Calculated properties

Calculations on a surface Hf atom (bonded to 6 O, and to F of the adsorbate; 1.1 Å below the adsorbate-free surface's top heavy atom) beside reacted MoF6 (split into F4Mo (on Hf and O) and 2 × F (on Hf)) on clean (001) face of HfO2 in the monoclinic phase (surface coverage 0.95 nm⁻²) with r2SCAN+rVV10 (remark: the surface is metastable, as it has a lower form; other products may be lower) yield a length of the shortest hafnium–oxygen bond of 1.99 Å, a maximum bond distance r_max(Hf–O) of 2.33 Å and a Hf–F bond length to the adsorbate of 2.20 Å.